Crystal  Space group  Case  Method  Density of states within about 0.4 eV of the Fermi level [states/eV per atom]
PdCuZn2  P4/mmm  neutral Cu-on-Zn antisite, 32-atom cell  r2SCAN+rVV10  0.318